We ran optB88-vdW//rev-vdW-DF2 on the reaction RuCp2* + O* → Ru(cyclo[CCHCHCHCH])(Cp)* + OH* on Ru(0001) (remark: the same calculation in rev-vdW-DF2 missed its lab check) and found that its activation barrier from reactants adsorbed at infinite separation is 0.83 eV.
We ran RPBE//rev-vdW-DF2 on MoOCl4_ads + Si(CH3)3_ads → MoOCl3_ads + SiCl(CH3)3_ads over Mo(110) (remark: the barrier may be far too high, as the path may not begin at the reactant's lowest pose; only an estimate, as no saddle converged) and found that its activation barrier from reactants adsorbed at infinite separation is 1.93 eV.